DFT results

With DFT-PBEsol, we obtain for PdTa4 (space group I4/mmm) a B_0 of 215 GPa. Calculations on YAlF6 (space group Fm-3m) with DFT-PBEsol yield a B_0 of 97 GPa. Calculations on GaInAlAsP2 (space group C2221) with SOGGA yield a B_0 of 76 GPa. Calculations on GaInPdRu (space group Pmmm) with DFT-PBEsol yield a B_0 of 176 GPa.